Simulation summary

According to r2SCANh, ZnMnGeO4 (Pnma) has a theoretical band gap of 2.31 eV.